First-principles data

[optB88-vdW] Al3AsGaSb3 (Pmm2): formation energy = -0.26 eV/atom
[revTPSS] stannite CdCu2GeS4 (remark: doubtful: it includes the strain energy of another functional's geometry): formation energy = -0.32 eV/atom
[vdW-DF-C09] barium titanium sulfide (BaTiS3) (R-3c): formation energy = -2.02 eV/atom
[PBEsol] magnesium iridium antimonide (Mg2Ir3Sb) (P-3m1): formation energy = -0.27 eV/atom
[r2SCAN] SrPt6B2 (P6/mmm): formation energy = -0.62 eV/atom
[TM] Ga2SiS (I-42d): formation energy = -0.25 eV/atom
[LDA] Ge3Si2C (I-4m2) (remark: doubtful: it includes the strain energy of another functional's geometry): formation energy = 0.40 eV/atom
[HSE06] Y-Au-In compound Y2Au2In (Cmmm): formation energy = -0.83 eV/atom
[r2SCAN] CuK4O2RbSe (P4/mmm): formation energy = -1.24 eV/atom
[r2SCAN-L] Al3As2Ga5N6 (P3m1) (remark: doubtful: it includes the strain energy of another functional's geometry): formation energy = -0.53 eV/atom
[HSE06] AuCu2PS4 (I-42m): formation energy = -0.28 eV/atom
[PET-OMat-S+D3(BJ) (machine-learned potential)] As2Cl2SeTe (P-1): formation energy = -0.45 eV/atom